| formula | space group | theory | result |
|---|---|---|---|
| cubic CsPd2H | Fd-3m, #227 | optB88-vdW | shear modulus (Hill average) 18.20 GPa; Young's modulus (Hill average) 49.47 GPa; elastic constant C11 76.76 GPa; elastic constant C12 49.40 GPa; elastic constant C44 22.03 GPa |
| cubic Ti4BN3 | Pm-3m, #221 | PET-OMAD-S (machine-learned potential) | shear modulus (Hill average) 166.9 GPa; Young's modulus (Hill average) 408.2 GPa; elastic constant C11 520.7 GPa; elastic constant C12 107.9 GPa; elastic constant C44 144.8 GPa; Poisson's ratio (Hill average) 0.223 |